Calculated properties

rMS-RPBEl gives GeSc2Si [Pm, monoclinic] (remark: doubtful: it includes the strain energy of another functional's geometry) a ΔH_mix relative to ScSi (Cmcm) and ScGe (Cmcm) of 10.43 meV/atom.